Simulation summary

When Os on Si's site in 4H-SiC (space group P63mc) (4H polytype, charge +2, spin 1, on the quasi-cubic site of Si, about C3v symmetry) is calculated with DD-PBE0 on HSE06 geometries, the spin population summed over all C atoms is 0.50 electrons, the spin population summed over all Os atoms is 1.13 electrons and the spin population summed over all Si atoms is 0.37 electrons.
We ran PBEsol on HSE06 geometries on a substitutional Cd dopant in diamond (carbon) (charge +1, spin 3/2, about Td symmetry) and found that its spin population summed over all C atoms is 2.69 electrons and its spin population summed over all Cd atoms is 0.31 electrons.